rev-vdW-DF2 gives SiIN(C(CH3)(NCH(CH3)2))(CH(CH3)2)* decomposition to SiI* and iPr-amd* on NiSi(111) with Ni/Si termination (iPr-amd: N,N'-diisopropylacetamidinate) (remark: this method missed its lab check; the surface itself rearranges; the saddle has no imaginary mode on a rigid slab; the saddle is mainly another motion than the bond's breaking) an activation energy from the adsorbed reactant of 0.27 eV. optB88-vdW//rev-vdW-DF2 predicts that SiClF2* → SiClF* + F* on the Si-terminated C54-TiSi2(111) surface (remark: the same calculation in rev-vdW-DF2 missed its lab check) has an activation energy from the adsorbed reactant of 0.47 eV. r²SCAN+rVV10//rev-vdW-DF2 gives the reaction Mo(N(CH3)2)(NH)* → Mo(N(CH3)2)* + NH* on Mo/N-terminated β-Mo2N(001) (remark: the same calculation in rev-vdW-DF2 missed its lab check) an activation energy from the adsorbed reactant of 1.52 eV. RPBE//rev-vdW-DF2 predicts that the reaction Co(CH2CHCH2)(CO)3* → Co(CH2CHCH2)(CO)2* + CO* on Co/Si-terminated CoSi(100) precovered with 3.8 CO per nm² (1.56 nm² cell) (remark: the barrier may be too high, as the path starts above the reactants' lowest state; an earlier saddle may be higher) has an activation energy from the adsorbed reactant of 0.11 eV and a transition-state energy referenced to the vapour-phase reactant of 0.16 eV. optB88-vdW//rev-vdW-DF2 gives the reaction Ru(C2H4)Cp(CO)2* → RuCp(CO)2* + C2H4* on Ru(10-11) (remark: the same calculation in rev-vdW-DF2 missed its lab check; a ligand is bound by another atom than usual; DFT didn't follow the whole path) an activation energy from the adsorbed reactant of 0.69 eV. RPBE//rev-vdW-DF2 predicts that the elementary step Al(C2H5)Cl2* + * → AlCl2* + C2H5* on Al-terminated Al3Ta(110) (remark: the saddle is mainly another motion than the bond's breaking) has an activation energy from the adsorbed reactant of 0.68 eV and a transition-state energy referenced to the vapour-phase reactant of -0.40 eV. optB88-vdW//rev-vdW-DF2 gives the SiH3SiHSiH3* → SiH3SiH* + SiH3* step on Si-terminated RhSi(011), MnP prototype, with b < a < c (remark: the same calculation in rev-vdW-DF2 missed its lab check; an adsorbate has partly split) an activation energy from the adsorbed reactant of 0.46 eV. r²SCAN+rVV10//rev-vdW-DF2 predicts that the reaction Ir(EtCp)(CO)2* → Ir(EtCp)(CO)* + CO* on Ir(111) (remark: the same calculation in rev-vdW-DF2 missed its lab check) has an activation energy from the adsorbed reactant of 0.17 eV and a transition-state energy referenced to the vapour-phase reactant of -4.04 eV. optB88-vdW//rev-vdW-DF2 predicts that the reaction star-C4* → CCC* + C* on Si-terminated PtSi(011) (axes b < a < c) (star-C4: three bare carbon atoms around a fourth) (remark: the same calculation in rev-vdW-DF2 missed its lab check; the surface itself rearranges) has an activation energy from the adsorbed reactant of 0.61 eV. r²SCAN+rVV10//rev-vdW-DF2 gives the elementary step Al(CH3)3* + * → Al(CH3)2* + CH3* on Al-terminated RuAl(100) (remark: the same calculation in rev-vdW-DF2 missed its lab check) an activation energy from the adsorbed reactant of 1.13 eV and a transition-state energy referenced to the vapour-phase reactant of -0.58 eV. rev-vdW-DF2 gives H atom transfer from adsorbed SiHCl3 to the Si-terminated (112) surface of tetragonal MoSi2, leaving SiCl3* (remark: this method missed its lab check) an activation energy from the adsorbed reactant of 0.50 eV and a transition-state energy referenced to the vapour-phase reactant of 0.10 eV. r²SCAN+rVV10//rev-vdW-DF2 gives the loss of one H atom from adsorbed CH3CH2OH to the Mo(110) surface, leaving CH2CH2OH* and H* (remark: the same calculation in rev-vdW-DF2 missed its lab check) an activation energy from the adsorbed reactant of 0.64 eV and a transition-state energy referenced to the vapour-phase reactant of -0.44 eV. r²SCAN+rVV10//rev-vdW-DF2 predicts that the elementary step CHCHCHCCH* + * → CHCCH* + C2H2* on Si-terminated TaSi2(10-12) (remark: the same calculation in rev-vdW-DF2 missed its lab check) has an activation energy from the adsorbed reactant of 0.99 eV. optB88-vdW//rev-vdW-DF2 predicts that the loss of one O atom from adsorbed CH3N(CH3)CH2C(CH3)(O)O to the Cu(111) surface, leaving CH3N(CH3)CH2C(CH3)O* and O* (remark: the same calculation in rev-vdW-DF2 missed its lab check; the top lies below the separated reactants or products) has an activation energy from the adsorbed reactant of 0.28 eV. r²SCAN+rVV10//rev-vdW-DF2 gives the reaction Al(C2H5)(Cp)* → Al(Cp)* + C2H5* on Al-terminated Al3Ti(110) (remark: the same calculation in rev-vdW-DF2 missed its lab check; the saddle has no imaginary mode on a rigid slab) an activation energy from the adsorbed reactant of 0.04 eV. RPBE//rev-vdW-DF2 predicts that the elementary step Rh(CH2CHCH2)3* → Rh(CH2CHCH2)2* + CH2CHCH2* on Rh(111) at an O precoverage of 10.2 nm⁻² (slab cell with a surface area of 1.57 nm²) (remark: the path may rise further; only an estimate, as no saddle converged; the reactant is unbound in this method, so this means little) has an activation energy from the adsorbed reactant of 0.12 eV.